Compound, Symmetry, Method, Result
Zn3HgTe2S2, "Cm, no. 8", hybrid DFT (HSE06), average distance between S and its 4 nearest neighbours 2.461 Å; average distance between Te and its 4 nearest neighbours 2.674 Å
SnHgNa2SeS3, "P1, no. 1", DFT (PBEsol), average distance between S and its 4 nearest neighbours 2.620 Å
Na2KRbSeS, "Imm2, no. 44", DFT (r2SCAN), average distance between S and its 4 nearest neighbours 2.815 Å
MgCdSeS, Cc, DFT (r2SCAN), average distance between S and its 4 nearest neighbours 2.505 Å
Cd3HgS3Te, Cm, hybrid DFT (HSE06), average distance between S and its 4 nearest neighbours 2.582 Å
yttrium(III) sulfide, "C2/c, no. 15", DFT (r2SCAN), average distance between S and its 4 nearest neighbours 2.743 Å
ordered SnSe0.75S0.25, "Cm, no. 8", DFT (PBEsol), average distance between S and its 4 nearest neighbours 2.731 Å; average distance between Se and its 4 nearest neighbours 2.835 Å
MgAgGaSe2S, P1, hybrid DFT (HSE06), average distance between S and its 4 nearest neighbours 2.438 Å
Mg2BeHgZn2Te4S2, P1, DFT (r2SCAN), average distance between S and its 4 nearest neighbours 2.432 Å
CdHg2TeSSe, P21, DFT (r2SCAN), average distance between S and its 4 nearest neighbours 2.574 Å; average distance between Te and its 4 nearest neighbours 2.830 Å
Zn2Cd4Se2Te3S, "P1, no. 1", hybrid DFT (HSE06), average distance between S and its 4 nearest neighbours 2.527 Å
Ag4Au4SeS3, Cm, hybrid DFT (HSE06), average distance between S and its 4 nearest neighbours 2.419 Å; average distance between Se and its 4 nearest neighbours 2.516 Å
In2HgCu2SeS4, "Cm, no. 8", DFT (r2SCAN), average distance between S and its 4 nearest neighbours 2.446 Å; average distance between Se and its 4 nearest neighbours 2.531 Å
Cu4Si2Te5S, "Cm, no. 8", DFT (r2SCAN), average distance between S and its 4 nearest neighbours 2.328 Å; average distance between Te and its 4 nearest neighbours 2.557 Å
GaHg2CuTeS3, "P1, no. 1", DFT (r2SCAN), average distance between S and its 4 nearest neighbours 2.459 Å
In2Cu2Te3S, "C2, no. 5", DFT (PBEsol), average distance between S and its 4 nearest neighbours 2.398 Å; average distance between Te and its 4 nearest neighbours 2.687 Å
CdCu2GeSe2S2, "P1, no. 1", DFT (r2SCAN), average distance between S and its 4 nearest neighbours 2.347 Å
InAgSTe, "Cc, no. 9", hybrid DFT (HSE06), average distance between S and its 4 nearest neighbours 2.543 Å
Zn3CdSeTeS2, "Amm2, no. 38", hybrid DFT (HSE06), average distance between S and its 4 nearest neighbours 2.436 Å
SnHgCu2S2Te2, "C2, no. 5", DFT (r2SCAN), average distance between S and its 4 nearest neighbours 2.424 Å
ZnCd2MgS4, "Pm, no. 6", hybrid DFT (HSE06), average distance between S and its 4 nearest neighbours 2.476 Å
GaInCu2SeS3, "Cm, no. 8", DFT (r2SCAN), average distance between S and its 4 nearest neighbours 2.349 Å; average distance between Se and its 4 nearest neighbours 2.471 Å
Zn5MgTeSSe4, "Cm, no. 8", DFT (r2SCAN), average distance between S and its 4 nearest neighbours 2.401 Å; average distance between Te and its 4 nearest neighbours 2.646 Å
Hg3ZnSeSTe2, Amm2, DFT (r2SCAN), average distance between S and its 4 nearest neighbours 2.591 Å